Calculated properties

MoS2 monolayer with an H adatom density of 1.4 nm⁻², removal of one surface atom as SH(g), cell area 1.40 nm² | rev-vdW-DF2//r2SCAN+rVV10 (remark: not checked against measurements; an upper bound) | removal energy (at the easiest site found, with any ligands taken from the surface): 2.94 eV
O vacancy near the amorphous HfO2/amorphous InGa3Zn2O8 interface, at a depth of 5.0 Å in amorphous InGa3Zn2O8 from interface 2, with 2 Ga and 1 In nearest neighbors | DFT-HSE06 (remark: one site in one model; one charge is only metastable; a nearby site is lower; a lower state of another sort isn't counted; includes a wider rearrangement of the stack; not converged with the cell's size; a lower structure may be missing; this method missed its lab check) | transition level above valence band of amorphous InGa3Zn2O8 (+2/+1): 4.29 eV | transition level below conduction band of amorphous InGa3Zn2O8 (+2/+1): -1.43 eV | transition level above valence band of amorphous HfO2 (+2/+1): 4.08 eV | transition level below conduction band of amorphous HfO2 (+2/+1): 1.48 eV
4H-silicon carbide (P63mc), Ni_Si defect, 4H polytype, charge -1, spin 3/2, on the hexagonal site of Si, about C3v symmetry, nucleus: Ni with 4 C at 1.97 to 1.99 Å, part of the defect and with the most spin | DD-PBE0 on HSE06 geometries (remark: transition-metal guests' couplings missed their lab check; much of the isotropic part may be the PAW potential's error; the orbital term is left out, and may be large) | isotropic ⁶¹Ni hyperfine coupling a: 32.6 MHz
bare Cu(111) slab, reaction MoO2Cl2 → MoO2Cl* + Cl* at a full inhibitor layer of acetylacetone (enol) (bound by Hacac → C5H7O2* + ½ H2; 2.7 per nm²), less one molecule per cell,, supercell area of 1.48 nm² | rev-vdW-DF2//r2SCAN+rVV10 (remark: not checked against measurements; the inhibitors move aside, over an unknown barrier) | reaction energy (from the separated reactants to the adsorbed products): -1.71 eV